At the optB88-vdW level, TaMo6 (space group R-3m) shows a calculated VBM–CBM gap of 0.00 eV. At the r2SCAN meta-GGA level, Sr3STe2 (space group I4/mmm) (remark: without LO-TO splitting) shows a highest optical phonon frequency at Γ of 212 1/cm. At the r2SCAN meta-GGA level, Mg3BN3 (space group P4/mmm) (uniaxial strain ∥ [001]: -2.4%) shows an a of 3.098 angstrom, a unit-cell parameter c of 7.654 angstrom, a ρ_calc of 2.842 g/cm^3, a mean distance to the closest neighbouring atom of 1.733 angstrom, a shortest N nearest-neighbour distance of 1.336 angstrom and a maximum first-shell bond length around nitrogen of 2.191 angstrom. As measured, Mg3BN3 (hexagonal, Mg3BN3(I), low-pressure phase, P63/mmc) has a density of 2.4 g/cm³ (calculated from lattice parameters). At the DFT-LDA level, AgGa2PSe2 (space group I-4m2) (remark: doubtful: the gap is so narrow that the bands may be inverted) shows a directionally averaged hole effective mass (harmonic mean) of 0.107 mₑ. At the mBEEF level, CdZnS2 (space group I-42d) shows an enthalpy of formation of -0.82 eV atom⁻¹. At the ωB97X level, BeHgSn2As4 (space group I-42m) shows a V/N of 25.0 Å³/atom. At the r2SCAN meta-GGA level, Fe3RuSi4 (space group Im-3m) shows a V/N of 10.8 Å³/atom. According to MS2, V3Al (space group Cmmm) has a density of states N(E) averaged over approximately E_F ± 0.2 eV of 1.200 states/eV per atom and a ⟨v_F⟩ of 2.688 10⁵ m/s. At the optPBE-vdW level, CuSc4C2S (space group P-6m2) (remark: doubtful: it includes the strain energy of another functional's geometry) shows an enthalpy of formation of -0.94 eV atom⁻¹. According to DFT (PBEsol), RbBa2TaO5 (space group Immm) (at the lattice parameters of RbSr2TaO5) (remark: without LO-TO splitting) has a highest optical phonon frequency at Γ of 764 1/cm. At the DFT-LDA level, GeAl2ZrO6 (space group P-3m1) (remark: doubtful: it includes the strain energy of another functional's geometry) shows an enthalpy of formation of -2.81 eV atom⁻¹. At the r2SCAN meta-GGA level, CdSnGeZnS4 (space group Pm) shows a lowest zone-center optical phonon frequency (negative if imaginary) of 51.14 1/cm. At the DFT-LDA level, Sc6BCSn2 (space group Fm-3m) shows an enthalpy of formation of -0.78 eV atom⁻¹. According to r2SCAN meta-GGA, W4Nb3Mo (space group Cm) (+1.5% biaxial strain in the (001) plane, other dimensions held) has a mean distance to the closest neighbouring atom of 2.768 angstrom, a shortest W nearest-neighbour distance of 2.764 angstrom and a maximum first-shell bond length around tungsten of 2.835 angstrom. According to MS1, ReGe (space group P213) has an enthalpy of formation of 0.11 eV atom⁻¹. According to DFT (PBEsol), alpha-Bi ((11-20) biaxial strain, ε = -0.8%) has a density of states N(E) averaged over approximately E_F ± 0.2 eV of 0.101 states/eV per atom, a strain energy E_s of 0.912 meV/atom and a mean in-plane stress σ_∥ (positive = tensile) of -0.568 GPa.